r2SCAN with a full core hole run on amorphous InGaZnO4 of low density (5.53 g/cm³), O atom (neighbours Ga at 1.83 Å (which has 4 O), Ga at 1.88 Å (4 O), Zn at 2.07 Å (5 O); 3.77 Å from the defect) at an O vacancy (charge 0; the missing O was bonded to 1 In, 2 Ga and 1 Zn; nearest metals Zn at 1.5 Å, Ga at 1.7 Å, Ga at 2.3 Å, In at 2.4 Å and Ga at 3.7 Å) (remark: such values missed their lab check; a learned potential made the glass) finished: shift in the O K-edge absorption threshold with respect to the same atom without the defect = -0.50 eV, O K-edge XANES centroid shift (same atom, with defect minus without) = 0.08 eV